hybrid DFT (HSE06) gives Ca on Al's site in α-Al2O3 (R-3c) (charge +1, spin 1, about C1 symmetry, nucleus: O with 4 Al at 1.87 to 2.16 Å and 1 O at 2.14 Å, with the most spin, mean of 2 alike) an isotropic hyperfine interaction with the oxygen-17 nucleus of -29.4 MHz, an anisotropic part b of the ¹⁷O hyperfine interaction (A∥ = a_iso + 2b) of -38.4 MHz, a nuclear quadrupole coupling constant of ¹⁷O of -8.06 MHz, a quadrupolar asymmetry parameter ηQ of 0.42, a net spin within the atom's Voronoi cell of 0.465 electrons and a site-projected net spin of s character (PAW sphere) of 0.011 electrons.
PBEsol on HSE06 geometries predicts that Sr on Hf's site in HfO2 (Pca21) (charge -1, spin 1/2, about C1 symmetry, nucleus: O with 1 O at 2.07 Å, 2 Hf at 2.08 Å and 1 Sr at 2.33 Å, with the most spin) (remark: this charge is never the stable one; the electron may be partly the host's own) has an isotropic hyperfine interaction with the oxygen-17 nucleus of -35.0 MHz, an anisotropic part b of the ¹⁷O hyperfine interaction (A∥ = a_iso + 2b) of -78.5 MHz, a nuclear quadrupole coupling constant of ¹⁷O of -7.53 MHz and a net spin within the atom's Voronoi cell of 0.496 electrons.